crystal & symmetry & case & functional & remark & result \\
\hline
tetragonal pentamolybdenum trisilicide & I4/mcm, No. 140 & W5Si3-type structure, in tension along [110], other stresses relaxed & r²SCAN & - & transverse strain (along [001], at 1% tensile strain) -0.3 %; transverse strain (along [001], at 2.5% tensile strain) -0.6 %; transverse strain (along [001], at 5% tensile strain) -1.2 %; transverse strain (along [001], at 7.5% tensile strain) -1.8 %; transverse strain (along [001], at 10% tensile strain) -2.3 % \\
cubic CuPd & Pm-3m, No. 221 & in tension along [111], other stresses relaxed & r²SCAN & - & transverse strain (perpendicular to the load and to [1-10], at 1% tensile strain) -0.3 %; transverse strain (perpendicular to the load and to [1-10], at 2.5% tensile strain) -0.7 %; transverse strain (perpendicular to the load and to [1-10], at 5% tensile strain) -1.3 %; transverse strain (perpendicular to the load and to [1-10], at 7.5% tensile strain) -1.9 % \\
molybdenum & Im-3m, No. 229 & ordered alloy with bismuth at a site fraction x = 1/16 on the molybdenum sublattice, neutral Mo15Bi cell of symmetry Pm-3m, in tension along [100], other stresses relaxed & r²SCAN & - & transverse strain (perpendicular to the load and to [010], at 1% tensile strain) -0.3 %; transverse strain (perpendicular to the load and to [010], at 2.5% tensile strain) -0.7 %; transverse strain (perpendicular to the load and to [010], at 5% tensile strain) -1.4 %; transverse strain (perpendicular to the load and to [010], at 7.5% tensile strain) -2.2 %; transverse strain (perpendicular to the load and to [010], at 10% tensile strain) -2.9 %; transverse strain (perpendicular to the load and to [010], at 12.5% tensile strain) -3.8 % \\
hexagonal titanium disilicide & P6₂22, No. 180 & C40 structure, in tension along [0001], other stresses relaxed & r²SCAN & - & transverse strain (along [2-1-10], at 1% tensile strain) -0.1 %; transverse strain (along [2-1-10], at 2.5% tensile strain) -0.2 %; transverse strain (along [2-1-10], at 5% tensile strain) -0.4 %; transverse strain (along [2-1-10], at 7.5% tensile strain) -0.5 %; transverse strain (along [2-1-10], at 10% tensile strain) -0.7 % \\
cubic rhodium & Fm-3m, No. 225 & in tension along [211], other stresses relaxed & r²SCAN & run without spin, though a magnetic state lies lower at the highest stress & transverse strain (perpendicular to the load and to [01-1], at 1% tensile strain) -0.2 %; transverse strain (perpendicular to the load and to [01-1], at 2.5% tensile strain) -0.5 %; transverse strain (perpendicular to the load and to [01-1], at 5% tensile strain) -1.1 %; transverse strain (perpendicular to the load and to [01-1], at 7.5% tensile strain) -1.6 % \\
hexagonal tungsten carbide & P-6m2, No. 187 & WC-type structure, in compression along [0001], other stresses relaxed & r²SCAN & - & transverse strain (perpendicular to the load and to [2-1-10], at 0.8% compressive strain) 0.1 %; transverse strain (perpendicular to the load and to [2-1-10], at 2% compressive strain) 0.4 %; transverse strain (perpendicular to the load and to [2-1-10], at 4% compressive strain) 0.8 %; transverse strain (perpendicular to the load and to [2-1-10], at 6% compressive strain) 1.2 %; transverse strain (perpendicular to the load and to [2-1-10], at 8% compressive strain) 1.7 %; transverse strain (perpendicular to the load and to [2-1-10], at 10% compressive strain) 2.3 % \\
Ru & Fm-3m & in tension along [210], other stresses relaxed & r²SCAN & past the first instability in r2SCAN & transverse strain (along [001], at 7.5% tensile strain) -2.6 %; transverse strain (along [001], at 10% tensile strain) -3.5 %; transverse strain (along [001], at 12.5% tensile strain) -4.2 %; transverse strain (along [001], at 15% tensile strain) -5.1 %; transverse strain (along [001], at 16.1% tensile strain) -5.7 %; transverse strain (along [001], at 17.5% tensile strain) -6.4 % \\
orthorhombic platinum silicide & Pnma, No. 62 & MnP-type structure, axes b < a < c, in tension along [010], other stresses relaxed & r²SCAN & in r2SCAN the structure is unstable, or nearly so, even before it's strained & transverse strain (perpendicular to the load and to [100], at 1% tensile strain) -0.4 %; transverse strain (perpendicular to the load and to [100], at 2.5% tensile strain) -1.0 %; transverse strain (perpendicular to the load and to [100], at 5% tensile strain) -2.0 %; transverse strain (perpendicular to the load and to [100], at 7.5% tensile strain) -3.0 %; transverse strain (perpendicular to the load and to [100], at 10% tensile strain) -4.2 %; transverse strain (perpendicular to the load and to [100], at 12.5% tensile strain) -5.4 % \\